Computed values

* WVS3Te (Pmn21): PET-OMat-S (machine-learned potential) (remark: doubtful: it includes the strain energy of another functional's geometry) ΔH_f -0.7 eV atom⁻¹